Computed values

LDA gives GeSiN₂O (space group Cc, No. 9) ((010) biaxial strain, ε = -3%) a calculated band gap of 4.4 eV.